Formula	Case	Theory	Remark	log10 of the first-order rate constant of the forward reaction in s⁻¹ at 250 °C
clean TiN(100)	reaction C2H5S* → C2H5* + S* at a full inhibitor layer of diethyl disulfide (bound by Et2S2 → 2 C2H5S*; 2.8 per nm²), 1.78 nm² cell	transition-state theory on optB88-vdW//r2SCAN+rVV10	r2SCAN+rVV10 missed its lab check on layers' densities and losses; a lower path may exist; with estimated vibrations	-4.4